formula	case	method	remark	result
gas-phase reaction GaH3(py) → GaH3 + pyridine	py: pyridine	ωB97M-V//PBE0-D3(BJ)	this method missed its lab check	reaction Gibbs free energy at 500 K and 1 bar 21 kJ mol⁻¹; reaction Gibbs free energy at 700 K and 1 bar -7 kJ mol⁻¹
single W adatom on Ru(0001) with Mg in a quarter of its top layer	-	transition-state theory on PBEsol	not checked against measurements; the added element's arrangement is assumed; the prefactor is assumed, and may be tenfold off	per-path rate constant for adatom exchange with a surface atom at 25 °C 5e-38 s⁻¹; per-path rate constant for adatom exchange with a surface atom at 100 °C 5.2e-28 s⁻¹; per-path rate constant for adatom exchange with a surface atom at 250 °C 1.3e-16 s⁻¹; per-path rate constant for adatom exchange with a surface atom at 400 °C 2.9e-10 s⁻¹
the reaction Sc(acac)3* → Sc(acac)2* + acac* on Al/Sc-terminated Al3Sc(111) precovered with 1.5 acac per nm²	2.03 nm² cell, acac: acetylacetonate	optB88-vdW//rev-vdW-DF2	the same calculation in rev-vdW-DF2 missed its lab check on clean surfaces' barriers; the saddle has no imaginary mode on a rigid slab; DFT didn't follow the whole path	reaction barrier measured from the adsorbed reactant 0.97 eV; transition-state energy referenced to the vapour-phase reactant -1.78 eV; ΔE_TS relative to the clean surface (gas-phase reference for both) 0.79 eV
extra Fe atom in organosilicate glass (SiCOH) with CH2 as a quarter of its bridges	charge state 0, averaged over the lowest-energy site in each cell	PBEsol on r²SCAN geometries	not checked against measurements; the glass is a bond-switching model	solution energy relative to bulk Fe 3.98 eV; solution energy relative to a free Fe atom -1.68 eV